Simulation summary

According to rev-vdW-DF2//r2SCAN+rVV10, the reaction Ru(C6H6)(chd) → Ru(chd)* + C6H6* (Ru(C6H6)(chd) = (benzene)(1,3-cyclohexadiene)ruthenium) on Co (0001), bare (0.84 nm² supercell) (remark: not checked against measurements) has a reaction energy to the adsorbed products relative to the separated reactants (annealed surface) of -2.39 eV.

At the r2SCAN+rVV10//rev-vdW-DF2 level, the Langmuir–Hinshelwood step AlH₃Cl* + MoO₂Cl* → MoHO₂Cl* + AlH₂Cl* on Mo(110) (remark: this method puts whole depositions too far uphill; a bond is so stretched that an adsorbate may be little more than its pieces) shows an energy change of the surface reaction, each species adsorbed on its own of -0.31 eV.

At the rev-vdW-DF2//r2SCAN+rVV10 level, the reaction RuO4 → RuO3* + O* (dissociative adsorption) on bare TiN(100) (1.16 nm² cell) (remark: not checked against measurements; other bonds change too) shows a ΔE_rxn from the separated reactants to the product of -6.37 eV.

According to r2SCAN+rVV10//rev-vdW-DF2, loss of one H atom from adsorbed CHNH₂ to the surface, forming CHNH* and H*, on Si-terminated WSi₂(112) in the tetragonal phase (remark: not checked against measurements; the surface itself rearranges) has an energy change of the surface reaction, each species adsorbed on its own of -0.41 eV.